[r2SCAN+U] Ba5Y8Ni4O21 [I4/m]: formation energy = -3.13 eV per atom
[r2SCAN meta-GGA] β-BeCl₂: formation energy = -1.65 eV per atom [observed: BeCl2 (phase not stated): formation enthalpy = -1.619 eV/atom (298 K)]
[r2SCAN+U+rVV10] FeNaCl₅ [No. 15]: formation energy = -1.07 eV per atom
[r2SCAN meta-GGA] CaMgAuIn [Amm2]: formation energy = -0.62 eV per atom
[r2SCAN meta-GGA] Al₂Ru₃Mn [No. 65]: formation energy = -0.55 eV per atom
[r2SCAN meta-GGA] ZnCu₄Ti [No. 47]: formation energy = -0.07 eV per atom
[r2SCAN+rVV10] PuIn₂YSe₄ [No. 10]: formation energy = -1.39 eV per atom
[r2SCAN meta-GGA] MnCoNi2 [I4/mmm]: formation energy = -0.09 eV per atom
[r2SCAN+rVV10] KAc5Se8 [I-4]: formation energy = -2.33 eV per atom
[r2SCAN+rVV10] As₃Se₂ [No. 166]: formation energy = -0.02 eV per atom
[r2SCAN meta-GGA] Au₂PdMg₈ [No. 12]: formation energy = -0.43 eV per atom
[r2SCAN meta-GGA] TiV2Rh5 [Pbam]: formation energy = -0.51 eV per atom
[r2SCAN+U] MnFe₇P₈O₃₂ [No. 6]: formation energy = -2.21 eV per atom
[r2SCAN meta-GGA] Ca2Cu3P4 [Ibam]: formation energy = -0.73 eV per atom
[r2SCAN+U] V₁₀Ca₃O₂₅ [No. 1]: formation energy = -2.60 eV per atom
[r2SCAN+rVV10] K3Y3NpS8 [R-3m]: formation energy = -2.11 eV per atom